chlorine interstitial (Cl_i) in a-In-Ga-Zn-O with In:Ga:Zn = 2:3:1, at a site where it rests at charge -1 as a chloride ion, with Cl bonded to In at 2.62 Å, Ga at 2.66 Å, In at 2.69 Å, In at 2.72 Å, Fermi level at the conduction band minimum, against ½Cl2 by HSE06 (relaxed in HSE06) (remark: a learned potential made the glass; not checked against measurements; one site in one model) → formation energy (charge -1) -0.98 eV
quartz (O2Si) (P3_221), Si self-interstitial (Si(i)), charge +3, spin 1/2, about C1 symmetry, nucleus: O with 2 Si at 1.58 to 1.67 Å, 1.58 Å from the atom with the most spin by PBEsol on HSE06 geometries (remark: this charge is never the stable one) → isotropic ¹⁷O hyperfine coupling a -76.6 MHz, axial ¹⁷O hyperfine coupling b (A∥ = a + 2b) -9.04 MHz, quadrupole coupling eQVzz/h of ¹⁷O -4.88 MHz, net spin on the atom (in its Voronoi cell) 0.049 electrons
Ag single atom + V_S(top) in free-standing 1T-ZrS2 monolayer by r2SCAN+rVV10 (remark: not checked against measurements) → barrier to pass through the sheet from where it lands (from above) 2.87 eV, barrier to pass through the sheet from where it lands (from below) 1.45 eV
amorphous oxide with a metal composition of In:Ga:Zn = 2:2:1, O atom (bonded to 2 In and 1 Ga; 3.18 Å from the defect) at interstitial H (charge -1; as a hydroxyl; nearest metals Ga at 2.4 Å, Zn at 2.6 Å, Zn at 2.6 Å, In at 2.8 Å and Ga at 2.9 Å) by HSE06 on r2SCAN geometries (remark: such values missed their lab check; a learned potential made the glass; it may ionize in a larger cell; metals trap two of the electrons, and in HSE06 such forms are almost never as stable as charge +1; the sign means little, as η is near 1) → quadrupole coupling C_Q of ¹⁷O 5.78 MHz
ZrCl4 on aminated monoclinic HfO2(001) bearing 3.8 nm⁻² bridging NH2 and 3.8 nm⁻² bridging OH, molecular adsorption, coverage 0.95 nm⁻² by ωB97M-V//r2SCAN+rVV10 (remark: not checked against measurements; the surface is metastable, as it has a lower form) → adsorption energy (negative if bound) -2.58 eV
polar orthorhombic (Pca21) HfO2 with Mg on 3.12% of the cation sites and compensating vacancies on 1.56% of the O sites, (111) film at -2% biaxial strain, one quasi-random Hf31MgO63 cell, uniform polarization reversal with the polar and spacer layers swapping roles by DFT-r2SCAN (remark: not checked against measurements; the band's highest image may be no saddle) → switching barrier 58.1 meV per formula unit
CHf2Pb MAX phase by DFT-PBEsol (remark: not checked against measurements) → squared Drude plasma energy (along a) 35.3 eV², squared Drude plasma energy (along c) 9.19 eV²
β-Si3N4(0001) surface terminated with 6.0 OH nm⁻² and 6.0 NH nm⁻², reaction O-H* + Ru(dmpd)2 → O-Ru(dmpd)* + Hdmpd (Ru(dmpd)2 = bis(2,4-dimethylpentadienyl)ruthenium), 1.50 nm² supercell, gas pressure 10 Pa by transition-state theory on HSE06-D3(BJ)//r2SCAN+rVV10 (remark: r2SCAN+rVV10 missed its lab check on sticking probabilities; a lower path may exist; the saddle may be that of another motion; the slab has a lower form) → Arrhenius activation energy of the reaction from the adsorbed state (250 °C) 1.15 eV, log10 of the rate constant of the reaction from the adsorbed state in s⁻¹ (250 °C) 1.8, log10 of the reverse rate constant in s⁻¹ (250 °C) 8.5, log10 of the reaction probability per collision (250 °C) -8.0
electron-impact dissociative attachment of InClBr2 gas forming InClBr and Br⁻ by CCSD(T)//ωB97X-D3(BJ) (remark: not checked against measurements) → thermochemical threshold energy at 0 K -0.10 eV
gaseous Rh(EtCp)(CO)⁻, doublet, anion of: carbonyl(ethylcyclopentadienyl)rhodium by ωB97X-D3(BJ) → shortest Rh-C distance (center to ligand) 1.803 Å, longest Rh-C distance (center to ligand) 2.372 Å, C-Rh-EtCp angle 151 degrees
a-HfO2 with Ru(0001) top and bottom electrodes, model's 39 O atoms bonded to three Hf in the amorphous HfO2 in a stack by PBEsol on r2SCAN geometries (remark: atoms' shifts narrowly missed their lab check; one small model of the interface; the stack has a lower, rebuilt form; the shift's zero is unsure by a few tenths of an eV) → mean initial-state O 1s binding-energy shift (relative to the mean line 3 to 5.5 Å from the metal in the amorphous HfO2) -0.08 eV, lowest initial-state O 1s binding-energy shift (relative to the mean line 3 to 5.5 Å from the metal in the amorphous HfO2) -0.59 eV, highest initial-state O 1s binding-energy shift (relative to the mean line 3 to 5.5 Å from the metal in the amorphous HfO2) 0.40 eV
gas-phase reaction TiH(OEt)3 → Ti(OEt)2 + EtOH by r2SCAN-D4//PBE0-D3(BJ) (remark: not checked against measurements) → reaction enthalpy at 298 K 296.9 kJ/mol
Pt3Y5 (P6_3/mcm), structure optimized with r2SCAN by HSE06 + Boltzmann transport with a constant relaxation time (remark: the same calculation in r2SCAN missed its lab check on Hall coefficients for a constant mean free path; the mean Hall coefficient's sign depends on the scattering that is assumed; so anisotropic that a polycrystal's value can lie far from the mean) → ordinary weak-field Hall coefficient at 295 K (negative if electron-like) (field along a) 0.754 ×10⁻¹⁰ m³/C, ordinary weak-field Hall coefficient at 295 K (negative if electron-like) (field along c) 1.02 ×10⁻¹⁰ m³/C, ordinary weak-field Hall coefficient at 295 K (negative if electron-like) (averaged over directions) 0.844 ×10⁻¹⁰ m³/C
surface reaction Al(Me-amd)I(ads) → AlI(ads) + Me-amd(ads) on CoAl(110) with mixed Al/Co termination, Me-amd: N,N'-dimethylacetamidinate by harmonic transition-state theory on rev-vdW-DF2 (remark: this method missed its lab check on barriers; the barrier may be far too high, as the path may not begin at the reactant's lowest pose) → log10 of the backward rate constant in s⁻¹ (300 °C, per site at unit coverages) 9.9
gas-phase dissociative electron attachment e⁻ + GeCl(OEt) → Ge(OEt)⁻ + Cl by ωB97M-V//ωB97X-D3(BJ) (remark: not checked against measurements) → thermochemical threshold energy at 0 K 3.71 eV
bare RuAl(110), C atom (bonded to 3 H and C; one of 3 alike) of intact adsorbed tBuNH2, coverage 1.00 per nm² by r2SCAN on r2SCAN+rVV10 geometries → Bader charge of C (ground state) -0.01 e, Bader charge of C (with the core hole, counting its charge) -1.11 e, adsorbate's gain of Bader electrons with the core hole (which overstates the charge transfer) 0.37, range of the initial-state C 1s shifts over the like atoms (highest less lowest) 0.25 eV